First-principles data

glassy InGaZnO4, In atom (neighbours O at 2.04, 2.18, 2.18 and 2.22 Å; nearest metal Zn at 2.83 Å; 2.55 Å from the defect) at an O vacancy holding one H (charge 0; as H on metal; the missing O was bonded to 1 In and 3 Zn; nearest metals Zn at 1.7 Å, Zn at 1.9 Å, Zn at 2.6 Å, In at 2.7 Å and Ga at 3.2 Å) by HSE06 on r²SCAN geometries (remark: a learned potential made the glass; this form is never the stable one in HSE06) → net s spin on the atom (in its PAW sphere) 0.056 electrons, net p spin on the atom (in its PAW sphere) 0.051 electrons, net d spin on the atom (in its PAW sphere) 0.020 electrons